Computed values

Within r²SCAN on r²SCAN+rVV10 geometries, a Cl atom (bonded to Al, and to Hf of the surface) of intact adsorbed AlMe2Cl on amorphous HfO2 with a surface fluorine density of 6.7 nm⁻² (adsorbed at a surface density of 0.84 × 10¹⁴ per cm²) (remark: one small patch, and a learned potential made the glass; the surface is metastable, as it has a lower form) is found to have a Bader atomic charge q(Cl) in the electronic ground state of -0.78 e, a Bader charge of Cl with the core hole (hole charge included) of -0.01 e and an increase in the adsorbate's Bader electron population with the core hole (an overestimate of the charge transfer) of 0.15.